Computed values

the Pd-Zn compound Pd13Zn3 (I4/mmm) was studied in r²SCAN, where its volumetric mass density equals 11.21 g cm⁻³, its ΔE vs. competing phases equals 15 meV atom⁻¹, its cohesion energy equals 3.86 eV/atom and its Fermi-level density of states equals 0.95 per eV per atom. Within r2SCAN+U, Ag2NiAlF7 (Imma) is found to have an elongation of the Wulff polyhedron of 1.1, a particle flatness (Wulff model) of 1.1, a fraction of the Wulff shape covered by the predominant {hkl} family of 47 %, an area-weighted mean surface energy from the Wulff construction of 0.68 J m⁻², a ΔE_f (5 nm particle) of -2.420 eV/atom and a sphericity Ψ of the equilibrium particle shape of 0.909.